DFT results

DFT (r2SCAN) gives TaNbCo4Mo2 (space group P-4m2) (+0.5% biaxial strain in the (001) plane) a volume of 13.4 Å³/atom.
DFT (PBEsol) predicts that the hafnium copper telluride Hf6CuTe2 (space group P-62m) has a volume of 20.1 Å³/atom.
DFT (PBEsol) gives the calcium platinum oxide Ca2PtO4 (space group Cmmm) (at a pressure of 3 GPa) a volume of 13.9 Å³/atom.
MACE-MPA-0 (machine-learned potential) predicts that CsRb2AsO4 (space group I-42m) has a volume of 23.1 Å³/atom.
PET-OMat-S (machine-learned potential) gives FeCu2Ga3 intermetallic (space group P4/mmm) a volume of 13.1 Å³/atom.
MACE-MPA-0 (machine-learned potential) predicts that Fe8Rh3Mn2Ni3 intermetallic (space group Amm2) has a volume of 12.2 Å³/atom.
r²SCAN-L predicts that Fe2P-type Pd2Ge has a volume of 15.4 Å³/atom.
HSE06+D3 predicts that C4O2Te4 (space group P21/c) has a volume of 24.1 Å³/atom.